Simulation summary

Task: estimate the HSE06 result for a fluorine–vacancy defect pair (F$_{C}$–Va$_{Si}$) in 4H-silicon carbide (charge-state-specific ground-state geometry) (remark: not checked against measurements).
Answer: V$_{rel}$ (q = +1, E$_F$ = VBM) 3.1 Å^3, relaxation volume (charge state +1, electron reservoir at the CBM) 3.5 Å^3, strain derivative of the defect formation energy, dE_f/dε, for biaxial tension in the (001) plane, q = +1, E$_F$ at the VBM -98 meV/%, strain sensitivity of the defect formation energy under [100] uniaxial tensile stress, signed minimum over orientations (q = +1, Fermi level at VBM) -58 meV/% and max. dE_f/dε over orientations (uniaxial stress ∥ [100], tensile ε > 0, q = +1, E$_F$ = E$_{VBM}$) -1 meV/%

Q: What does r2SCAN (VASP) give for Te substituting for Si at an extrinsic stacking fault (ESF) on (111) in Si (silicon) (Fd$\bar{3}$m, No. 227) (in the q = 0 charge state)?
A: The relaxation volume at a bulk-like site far from the fault plane is 10.5 Å^3.

Q: What does HSE06 give for F on O's site next to a vacancy of O in monoclinic HfO2 (P21/c) (in its lowest form at each charge) (remark: not checked against measurements)?
A: The relaxation volume of the defect with charge 0 is -0.4 Å^3.